Within DFT-r2SCAN, GaAl4N5 (space group Imm2) (+1% uniaxial strain along [100]) (remark: without LO-TO splitting) is found to have an ω_max(Γ) of 803 cm-1.
Within DFT-HSE06, MgPd₃Au₂ (space group P3̄m1) (remark: without LO-TO splitting) is found to have an ω_max(Γ) of 228 cm-1.